At the r²SCAN + SOC level, tetragonal TlBiPa2O8 (space group I-4, no. 82) shows a valence spin splitting of 25 meV, a conduction spin splitting of 0.00 meV and a conduction spin splitting coefficient α of 0.09 eV Å.
At the r²SCAN shifted to the HSE06 gap level, hexagonal SrRuO3 (space group P63mc, no. 186) shows a refractive index at 589 nm (across c) of 2.25 and a refractive index at 589 nm (along c) of 3.77.